According to r2SCAN, γ-K2CO3 has a static dielectric constant of 6.2. Experiment gives it a static permittivity of 5.6 (289 K). According to r2SCAN, cubic Hf1 N1 Zr3 (Pm-3m, #221) has a high-energy cut-off of the phonon spectrum of 63 meV.